Rb4MnBr6 (space group R-3c), neutral Rb vacancy (6-fold site), 44-atom cell, μ_i = μ_i(pure element) / r2SCAN+rVV10 / defect formation energy 4.3 eV